With DD-PBE0 on HSE06 geometries, we obtain for Mg on Si's site next to P on Si's site in 4H-SiC [P63mc] (4H polytype, charge +1, spin 1, on the quasi-cubic site of Si and the quasi-cubic site of Si, about C1 symmetry, nucleus: P with 4 C at 1.75 to 1.83 Å, part of the defect, 3.79 Å from the atom with the most spin) (remark: the isotropic part lacks core polarization) a ³¹P Fermi contact hyperfine constant of -3.78 MHz and a ³¹P dipolar HFC A$_{dip}$ (A∥ = A$_{iso}$ + 2A_dip) of 0.40 MHz.

With r²SCAN on HSE06 geometries, we obtain for Si on Ga's site next to Te on P's site in zinc-blende GaP [F-43m] (charge +1, spin 1/2, about C3v symmetry, nucleus: P with 4 Ga at 2.36 to 2.37 Å, 5.88 Å from the atom with the most spin, mean of 6 alike) (remark: this charge is never the stable one; rough, as it's sensitive to the k-mesh; the isotropic part lacks core polarization) a ³¹P Fermi contact hyperfine constant of 18.2 MHz and a ³¹P dipolar HFC A$_{dip}$ (A∥ = A$_{iso}$ + 2A_dip) of 1.07 MHz.